DFT results

| Crystal | Symmetry | System | Theory | Remark | Result |
|---|---|---|---|---|---|
| beta-SiC | - | Mn_Si defect, total magnetic moment 3 μB for q = 0 and 4 μB for q = -1 | DD-r2SCAN + one-dimensional multiphonon theory with HSE06 coupling | from an extrapolated curve; such values missed their lab check badly, and real capture can be far faster | direct non-radiative multiphonon capture cross-section for electrons at 300 K, defect initially in charge state 0 1.8e-16 cm² |
| O2(ads) → 2 O(ads) on the Ir(211) surface with a preadsorbed hfac coverage of 1.6 nm⁻² | - | 1.82 nm² cell, hfac: hexafluoroacetylacetonate | rev-vdW-DF2 | this method missed its lab check on clean surfaces' barriers; the clean surface's value is doubtful; the clean surface's cell may differ in width | difference in gas-referenced transition-state energy between the covered and clean surfaces (covered − clean) -0.24 eV |
| OH-terminated α-Al2O3(0001) with 15.3 bridging OH nm⁻² | - | band of the O-H stretch of hydrogen-bonded OH bonded to two Al (2 modes per cell) at the reacting site before the step O-H* + (O)2MoF4* → (O)3MoF3* + HF (earlier: MoF6 binds at O-H and loses F as HF, then the grafted group loses F as HF to another O-H), 1.4 nm² per periodic cell | rev-vdW-DF2 | not checked against measurements | absolute IR intensity A per cell (E-field perpendicular to the surface) 51 km/mol |
| clean Ru(0001) | - | ordered monolayer of the thiol C18H38S (R-SH → RS* + ½ H2, R = octadecyl), 3.97 molecules per square nanometre, with 1 in the computational cell | rev-vdW-DF2 | not checked against measurements | SAM formation energy per molecule vs the unfunctionalized surface and gas-phase precursor (negative if exothermic) -3.64 eV; reaction energy per unit area relative to the uncoated surface and gas-phase molecules (negative = favorable) -14.5 eV/nm²; substrate work function before coating 5.39 eV |
| (2×1)-reconstructed Ge(100) surface with one OH/H pair on every dimer and all OH on the same side of the row | - | etch step (*Ge)2(*GeH)Ge(OH) + HBr(g) → (*Ge)(*GeH)GeBr(OH) + *GeH (HBr breaking the Ge-Ge back bond), at the Ge whose 2.44 Å bond ruptures, initially bound to O at 1.80 Å and to Ge at 2.44, 2.45 and 2.52 Å, lateral cell area 1.28 nm² | r2SCAN+rVV10 | not checked against measurements | energy of the product state with respect to the non-interacting reactants -0.45 eV |
| In-Ga-Zn oxide (amorphous, 10:1:1 metal atomic ratio) | - | In atom (bonded to 6 O at 2.14 to 2.39 Å), pristine, quenched model 5 | r2SCAN | such values missed their lab check, which had only other elements; a learned potential made the glass | ¹¹⁵In quadrupolar coupling constant C_Q -114 MHz; asymmetry ηQ of the quadrupole coupling tensor 0.35 |
| monoclinic ZrO2 | P21/c | C on O's site next to Sr on Zr's site, charge -1, spin 1/2, on the O site with 3 Zr at a mean 2.09 Å, about C1 symmetry, nucleus: Zr with 6 O at 2.04 to 2.32 Å and 1 C at 2.27 Å, 2.27 Å from the atom with the most spin | PBEsol on HSE06 geometries | the isotropic part is numerically unsure by about 3 MHz; the isotropic part lacks core polarization | ⁹¹Zr Fermi contact term A_iso 10.4 MHz |
| H/Si0.5Ge0.5(100)-(2×1) with two H per dimer, one on each atom | - | C atom (in C5H9O2; bonded to 3 H and C; one of 2 alike) of reacted acetylacetone (enol) (turned into C5H9O2 (with H from the slab, on Si)), coverage = 0.82/nm2 | r2SCAN ΔSCF on r2SCAN+rVV10 geometries | not checked against measurements; one random arrangement of the alloy; other products may be lower | C 1s core-level shift relative to C bonded to 3 H and C in gas-phase Hacac, averaged over 2 such atoms -1.81 eV; initial-state part of the C 1s shift (relative to C bonded to 3 H and C in gaseous Hacac, a mean over 2 such atoms) -0.28 eV; final-state (screening) part of the C 1s shift (relative to C bonded to 3 H and C in gaseous Hacac, a mean over 2 such atoms) -1.53 eV |
| near-interfacial V_O defect containing 2 added F atoms, a-HfO2 on a-SiO2 | - | 2.7 Å into the a-HfO2 from interface 1 | HISS | one site in one model; includes a wider rearrangement of the stack; involves a charge at which the stack's own anions bond to each other; the same calculation in HSE06 missed its lab check | Fermi level above the amorphous HfO2 VBM at which charge states +2 and 0 have equal formation energy 1.60 eV |
| Ta2Si | I4/mcm, no. 140 | - | RPBE on rescaled r2SCAN geometries | not checked against measurements | area-normalized bulk ballistic conductance G_bal/A along [001] at 300 K 0.497 ×10¹⁵ S/m² |
| beta-Ga2O3 | C2/m | Zn on Ga's site next to interstitial Li, charge 0, on the Ga site with 6 O at 1.94 to 2.07 Å, atom: Zn with 6 O at 1.91 to 2.29 Å and 1 Li at 2.25 Å, part of the defect | PBEsol ΔSCF on r2SCAN geometries | such values missed their lab check, which had only other elements | ΔEB(Zn 2p) relative to Zn_Ga (q = -1) 0.79 eV |
| amorphous In-Ga-Zn oxide (In:Ga:Zn = 5:1:6) | - | O atom (neighbours Zn at 1.97 Å (which has 4 O), Zn at 1.97 Å (4 O), Zn at 2.03 Å (5 O), In at 2.26 Å (6 O); 3.99 Å from the defect) at an O vacancy holding one H (charge -1; as H on metal; the missing O was bonded to 4 In; nearest metals In at 1.5 Å, In at 2.1 Å, In at 2.2 Å, In at 2.5 Å and Zn at 3.7 Å) | r2SCAN | not checked against measurements; a learned potential made the glass; it may ionize in a larger cell; metals trap two of the electrons, and in HSE06 such forms are almost never as stable as charge +1; without the cell's charged background, about 0.2 eV higher per unit of positive charge; with the core hole its sign may differ | initial-state O 1s binding energy relative to the average for oxygen in the defect-free film -0.14 eV; defect-induced initial-state shift in the O 1s binding energy of the same atom -0.41 eV |
| AlV2C | P63/mmc, no. 194 | rhenium diffusion by exchange with a vacancy, on the Al sublattice, in a pair with one Al vacancy | optB86b-vdW on r2SCAN geometries | not checked against measurements; activation energies built on it missed their lab check | migration barrier within the (001) plane 1.33 eV; energy of the highest solute–vacancy exchange transition state above the lowest-energy solute–vacancy pair 1.33 eV |
| ZrHfO4 | Pc, no. 7 | V_Hf defect, total magnetic moment 0 μB for q = 0 and 1 μB for q = -1 | HSE06 | the same atoms are lower as another defect; a lower electronic state was found; such energies were too low in their lab check | Eem^vert (e⁻ capture, initial q = 0) 0.05 eV |
| α-cristobalite SiO2(101) with 4.9 single silanols per nm² | - | reaction O-H* + GeH4 → O-GeH3* + H2 (first ligand exchange), 1.63 nm² cell | rev-vdW-DF2//r2SCAN+rVV10 | r2SCAN+rVV10 missed its lab check on barriers | transition-state energy above the adsorbed reactants 1.93 eV; energy of the activated complex with the isolated reactants taken as zero 1.74 eV; E(TS) − E(adsorbed products) 2.00 eV; overall Ea (max. rise from any state to a later state, incl. desorption) 1.93 eV |
| In-Ga-Zn oxide (amorphous, 2:3:1 metal atomic ratio) | - | Ga atom (bonded to 4 O; 3.13 Å from the defect) at interstitial H (charge -1; as a hydroxyl; nearest metals Zn at 2.3 Å, Ga at 2.5 Å, In at 2.7 Å, In at 3.0 Å and Ga at 3.1 Å) | HSE06 on r2SCAN geometries | such values missed their lab check; a learned potential made the glass; it may ionize in a larger cell; metals trap two of the electrons, and in HSE06 such forms are almost never as stable as charge +1; includes a lasting rearrangement of the glass | ⁷¹Ga NMR quadrupolar coupling parameter C_Q 23.2 MHz |